Simulation summary

Within HSE06 with spin-orbit coupling, AgBiHgS3 (space group Cc) is found to have a HSE06+SOC band gap of 1.34 eV, a valence-band-edge spin splitting calculated with HSE06 of 32 meV, a CBM spin splitting (HSE06) of 166 meV, a valley splitting energy at the top of the valence band with the HSE06 hybrid functional of 0.000 meV and an offset of the smallest direct gap above the band gap from the HSE06 hybrid functional with spin-orbit interaction of 0.14 eV.